DFT results

compound	symmetry	case	functional	¹⁷O hyperfine coupling (A<sub>xx</sub> + A<sub>yy</sub> + A<sub>zz</sub>)/3 [MHz]	anisotropic part b of the ¹⁷O hyperfine interaction (A∥ = a<sub>iso</sub> + 2b) [MHz]	¹⁷O quadrupolar coupling constant C<sub>Q</sub> [MHz]	net spin within the atom's Voronoi cell [electrons]
α-quartz silicon dioxide	#154	substitutional rhenium on the silicon site (Re<sub>Si</sub>), charge 0, spin 1/2, about C2 symmetry, nucleus: O with 2 Si at 1.61 Å, 4.25 Å from the atom with the most spin, mean of 2 alike	DD-PBE0 on HSE06 geometries	-0.50	-0.21	-5.60	0.001